First-principles data

compound	space group	system	functional	Sb isomer shift relative to InSb [mm/s]	antimony nuclear quadrupole coupling e²Qq [mm/s]	V<sub>zz</sub>(Sb) [×10²¹ V/m²]	electric field gradient asymmetry η at the antimony nucleus
GaGeSb	R-3m, no. 166	121Sb Mössbauer spectrum	r2SCAN+rVV10	0.64	-9.08	20.7	0.00
Y<sub>7</sub>SbSe<sub>5</sub>	Cmcm, no. 63	121Sb Mössbauer spectrum	r2SCAN+rVV10	1.71	5.21	-11.9	0.96
SrRh<sub>2</sub>Sb	R-3m, no. 166	121Sb Mössbauer spectrum	r²SCAN	2.46	-5.45	12.4	0.00
Ti2SbS	R3m	121Sb Mössbauer spectrum	r²SCAN	0.77	4.19	-9.57	0.00